DFT results

1. HfZrO₄ (P4̄m2), shear strain of +4.5% between the [001] and [110] directions: DFT-PBEsol calculated lowest direct bandgap 4.333 eV
2. Pb₂TiRuO₆ (Pmm2), ε_biax = -1.6% in the (001) plane: DFT-PBE longest Pb–neighbour distance in the first coordination sphere 3.065 Å, εzz (z normal to the (001) plane) 1.916 %
3. Pb2HfTiO6 (I4mm), +1% biaxial strain in the (100) plane: RPBE hole eff. mass (directional harmonic avg.) 0.545 m0
4. LaLuAl₂O₆ (Pmma), ε_biax = -1.2% in the (010) plane: DFT-PBE longest Lu–neighbour distance in the first coordination sphere 2.329 Å, εzz (z normal to the (010) plane) 0.653 %
5. ZrTaSi2 (Cmmm): DFT-PBE formation energy from the elements -0.38 eV per atom
6. TiWCB (R3m): RPBE cell volume per atom 10.9 Å^3/atom
7. Ru₂Ga (P6₃/mmc): DFT-PBEsol density ρ 10.94 g/cm^3, mean nearest-neighbour distance 2.514 Å, lattice parameter along the a axis 4.337 Å, c lattice constant 5.065 Å, average distance from the Ru site to its first coordination shell 2.726 Å
8. Cs2TiF6 (P-3m1), -2.4% uniaxial strain along [1-100]: PET-OMat-S+D3(BJ) (machine-learned potential) energy difference ΔE with respect to the unstrained lattice 1.286 meV atom⁻¹, uniaxial stress σ (positive in tension) -0.902 GPa
9. CoPtSi₂ (P2₁): PET-OMat-S (machine-learned potential) cell volume per atom 12.8 Å^3/atom
10. LuNbO4 (P-4m2), at 12 GPa: PW91 hole eff. mass (directional harmonic avg.) 1.313 m0
11. Li3NiC4 (Immm), on the lattice of Sc3NiC4: DFT-PBEsol DOS near EF (about ±0.2 eV) 0.124 states/eV per atom
12. TiNbN₂ (P4/mmm), ε_biax = +0.8% in the (110) plane: DFT (LDA) (remark: doubtful) average band velocity magnitude at EF 7.619 10⁵ m/s